Computed values

## metathesis reaction TaH(CH3)3Cl + BH3 → TaH2(CH3)3 + BH2Cl in the gas phase
collision-limit rate theory on CCSD(T)//ωB97X-D3(BJ) results
remark: not checked against measurements; no saddle was found, and the real rate may be far lower; the pair may be trapped as a complex
log10 of an upper bound on the rate constant in cm³ molecule⁻¹ s⁻¹ (100 °C, high-pressure limit): -20.0
log10 of an upper bound on the rate constant in cm³ molecule⁻¹ s⁻¹ (200 °C, high-pressure limit): -17.4
log10 of an upper bound on the rate constant in cm³ molecule⁻¹ s⁻¹ (300 °C, high-pressure limit): -15.7
log10 of an upper bound on the rate constant in cm³ molecule⁻¹ s⁻¹ (400 °C, high-pressure limit): -14.5

## added B atom in a-W64B20N16, inserted into the largest voids, then relaxed, average over sites
DFT (r2SCAN) results
remark: not checked against measurements; a learned potential made the glass; the glass settled further at some sites
solution energy (against bulk B): -0.25 eV